DFT results

W2MoTa (Fm-3m)
functional: HSE
mean Fermi velocity: 9.478 10⁵ m/s
shear modulus (Hill average): 123.7 GPa
Young's modulus (Hill average): 324.3 GPa
elastic constant C11: 499.7 GPa
elastic constant C12: 179.3 GPa
elastic constant C44: 104.0 GPa

P2Te5 (C2/m)
functional: rVV10
volume: 30.9 Å³ per atom